First-principles data

Compound	System	Theory	Remark	Energy change from the stoichiometric interface (relative to F2 at 0 K, uncorrected) [eV per F added]
polar Pca2_1 Hf$_{0.5}$Zr$_{0.5}$O$_2$(001) slab between the (110) faces of two molybdenum electrodes shorted together	single-domain ordered alloy film of 8 cation planes, atomically sharp contacts to bcc molybdenum strained to match it, P with respect to cubic fluorite, 1/2 additional fluorine per outermost cation at the upper contact, polarized toward that contact	PBEsol with a finer k-mesh on r2SCAN+rVV10 geometries	not checked against measurements; includes any change in the interface's reconstruction	-4.07
polar Pca2_1 Hf$_{0.5}$Zr$_{0.5}$O$_2$(001) slab between the (110) faces of two tungsten electrodes shorted together	single-domain ordered alloy film of 8 cation planes, atomically sharp contacts to bcc tungsten strained to match it, P with respect to cubic fluorite, 1/2 additional fluorine per outermost cation at the upper contact, polarized toward that contact	LDA on r2SCAN+rVV10 geometries	not checked against measurements; includes any change in the interface's reconstruction	-4.28
MFM capacitor at V = 0 (film: Pca21 Hf$_{0.5}$Zr$_{0.5}$O$_2$ (001), both electrodes: TiN (111) with Ti termination)	thickness 8 cation planes, ordered alloy, NaCl-type TiN strained to the film, abrupt single-domain model, cubic fluorite as the polarization reference, top interface with 1/2 additional F per outermost cation, polarization up (toward the top)	PBEsol on r2SCAN+rVV10 geometries	not checked against measurements; the reference film became distorted at an interface; includes any change in the interface's reconstruction	-4.57